## gallium(III) nitride (GaN), Ir replacing Ga (IrGa), 0 charge state, spin-1, near-Cs symmetry
PBEsol on HSE06 geometries results
sum of Ga atomic spin populations: 0.18 electrons
sum of Ir atomic spin populations: 1.10 electrons
sum of N atomic spin populations: 0.73 electrons

## argutite (germania), Ga replacing Ge next to Si replacing Ge (GaGe–SiGe), 0 charge state, S = 1/2, symmetry close to Cs
HSE results
sum of Ga atomic spin populations: -0.01 electrons
sum of Ge atomic spin populations: -0.01 electrons
sum of O atomic spin populations: 1.03 electrons
sum of Si atomic spin populations: -0.01 electrons

## monoclinic gallium(III) oxide, In replacing Ga next to Zn replacing Ga (InGa–ZnGa), net charge 0, spin state S = 1/2, lattice sites: Ga (4 × O, d_avg = 1.84 Å) and Ga (6 × O, d_avg = 2.00 Å), symmetry ~Cs
PBEsol on HSE06 geometries results
sum of Ga atomic spin populations: -0.01 electrons
sum of In atomic spin populations: 0.00 electrons
sum of O atomic spin populations: 0.96 electrons
sum of Zn atomic spin populations: 0.05 electrons

## zinc-blende GaP (F-43m), Si on Ga's site next to Si on Ga's site, charge +1, spin 1/2, about C2v symmetry
r²SCAN on HSE06 geometries results
sum of Ga atomic spin populations: 0.23 electrons
sum of P atomic spin populations: 0.43 electrons
sum of Si atomic spin populations: 0.33 electrons

## α-quartz silicon dioxide, Ga replacing Si next to P replacing Si (GaSi–PSi), q = +1, S = 1/2, approximately C1 symmetry
r²SCAN on HSE06 geometries results
remark: HSE06, which gave the structure, may spread the hole too far
sum of Ga atomic spin populations: -0.01 electrons
sum of O atomic spin populations: 1.03 electrons
sum of P atomic spin populations: 0.00 electrons
sum of Si atomic spin populations: -0.02 electrons

## IGZO (InGaZnO4) (P2/m), N replacing O next to N replacing O (NO–NO), Ga/Zn row ordering, q = -1, S = 1/2, one O site coordinated by 2 Ga and 2 Zn (mean 2.03 Å) and another by 2 Ga and 2 Zn (mean 2.03 Å), approximate point group C1
PBEsol on HSE06 geometries results
sum of Ga atomic spin populations: -0.01 electrons
sum of In atomic spin populations: 0.00 electrons
sum of N atomic spin populations: 0.74 electrons
sum of O atomic spin populations: 0.21 electrons
sum of Zn atomic spin populations: 0.06 electrons